First-principles data

Task: estimate the PBEsol+SOC result for C$_2$N$_2$NiSe$_2$ (C2/m, no. 12).
Answer: maximum site-projected spin moment 1.233 μ_B and largest magnitude of the atomic orbital moment μ$_L$ 0.099 μ_B

Task: estimate the PBEsol result for CoRhTa$_4$ (P4/mcc, no. 124).
Answer: volume 16 Å³ per atom

Q: What does rVV10 give for a sheet of MnSbTe (P3m1, no. 156) (layer count 3)?
A: The total magnetic moment per atom is 0.9 Bohr magnetons per atom.

Task: estimate the r2SCAN result for Sb$_4$Ti (Cmmm, no. 65).
Answer: volume 27 Å³ per atom

Q: What does optB88-vdW give for a molybdenum-for-niobium substitution in NbNi$_5$ (F-43m, no. 216) (substituted fraction x = 1/4)?
A: The electronic DOS in a window of about ±0.4 eV centered on the Fermi energy is 0.896 states/eV per atom.

Task: estimate the PBEsol+DMFT result for L12 Ir$_3$V.
Answer: largest screened d-shell local moment in the paramagnetic phase 0.160 μ_B and maximum instantaneous local moment of a d shell 1.817 μ_B

Q: What does HSE06 give for a neutral N vacancy (site 1 of 8) in In7AlN8 (P3m1) (48-atom cell)?
A: The calculated maximum gap around the Fermi energy is 0.769 eV and the calculated energy of the lowest unoccupied state relative to the highest occupied state is 0.000 eV.

Q: What does HSE06 give for a (11-20)-oriented Al$_2$Ga$_3$P$_4$Sb surface (R3m, no. 160) (3.9-Å-thick slab)?
A: The electron affinity χ is 3.5 eV.

Q: What does r2SCAN give for La6Au3Cd2Cu10Sn9 (P2) (far pair)?
A: The shortest Cd–Cd distance is 6.347 Å.

Task: estimate the vdW-DF-cx result for a (100)-oriented BGeNaO$_4$ surface (I-4, no. 82) (9.6-Å-thick slab) (remark: doubtful: it includes the strain energy of another functional's geometry).
Answer: specific surface energy 1.5 J m-2

Task: estimate the AM05 result for the neutral scandium vacancy (site 1 of 2) in ordered Sc$_{0.5}$Al$_{0.5}$N (R3m, no. 160) (32-atom supercell, elemental reference states) (remark: doubtful: it includes the strain energy of another functional's geometry).
Answer: formation energy E$_f$ 9.6 eV

Q: What does PBEsol give for a zinc-for-rhodium substitution in RhTi$_2$ (I4/mmm, no. 139) (substituted fraction x = 1/9)?
A: The substitution energy is 1.6 eV.

Q: What does vdW-DF-cx give for a sheet of Ga2SeS?
A: The electron affinity χ is 3.9 eV.

Q: What does PET-MAD-S 1.6+D3(BJ) (machine-learned potential) give for RaCa2As2 (P-3m1)?
A: The formation energy from the elements is -1.4 eV per atom.

Q: What does r2SCAN give for a nitrogen-for-oxygen substitution in OPdTi$_2$Zr (I4/mcm, no. 140) (substituted fraction x = 1/6)?
A: The lattice parameter a is 5.632 Å, the unit cell dimension c is 9.255 Å, the average distance from the impurity site to the 6 nearest atoms is 2.120 Å and the relative change in mean atomic volume is 0.064 %.

Q: What does HISS+SOC give for a (100)-oriented AlBiO$_4$ surface (Cmmm, no. 65) (9.7-Å-thick slab)?
A: The WF is 8.0 eV.

Task: estimate the r2SCAN result for BGaP$_2$ (Cmmm, no. 65).
Answer: bulk modulus 109 GPa

Task: estimate the r2SCAN+D3(BJ) result for a lithium-for-platinum substitution (site 2 of 2) in TiAl3-type Pt$_3$V (substituted fraction x = 1/24).
Answer: electronic DOS in a window of about ±0.4 eV centered on the Fermi energy 0.804 states/eV per atom, spin polarization around the Fermi energy 38.15 %, total spin moment per cell 8.276 μ_B and maximum site-projected spin moment 1.416 μ_B

Q: What does rev-vdW-DF2 give for a fluorine-for-nitrogen substitution in molybdenum mononitride (Pm-3m, no. 221) (substituted fraction x = 1/12)?
A: The substitution energy is -1.9 eV.

Q: What does HSE06 give for Sn5Ge7 (Cm)?
A: The formation energy from the elements is 0.1 eV per atom.

Task: estimate the r2SCAN+SOC result for Nb3Ru7Ir2 (P-4m2).
Answer: electronic DOS in a window of about ±0.4 eV centered on the Fermi energy 0.938 states/eV per atom

Q: What does r2SCAN give for a (010)-oriented AlCuSeTe surface (Cc, no. 9) (8.2-Å-thick slab)?
A: The specific surface energy is 0.4 J m-2.

Q: What does PBEsol give for a neutral aluminum-on-indium antisite in AlIn$_2$La$_6$ (P31m, no. 157) (supercell of 27 atoms)?
A: The electronic DOS in a window of about ±0.4 eV centered on the Fermi energy is 1.292 states/eV per atom.

Task: estimate the PBEsol result for Ca substituting for Ba in BaLa2ZnO5 (I4/mcm) (1 in 4).
Answer: substitution energy 0.7 eV